Formula; Case; Method; Remark; Lower bound on the uptake rate on Cu(111) relative to that on HfO2 at 250 °C, as log10; Lower bound on the uptake rate on Cu(111) relative to that on HfO2 at 350 °C, as log10; Upper end of the range of log10(rate on Cu(111) / rate on HfO2) for uptake at 250 °C; Upper end of the range of log10(rate on Cu(111) / rate on HfO2) for uptake at 350 °C
clean copper (111) versus OH-terminated amorphous HfO2 (6.7 OH/nm²); initial uptake of tetrakis(tert-butoxo)hafnium with no inhibitor, precursor at 10 Pa; transition-state theory on rev-vdW-DF2//r2SCAN+rVV10 (no better than guessing on published processes); "this method missed its lab check on sticking probabilities; first steps on ideal surfaces, not a film's selectivity; one patch of a glass that a learned potential made; the limits are for a further step that takes 1 s or no time; this approach missed its lab check on selectivity"; -7.8; -9.4; -4.9; -5.1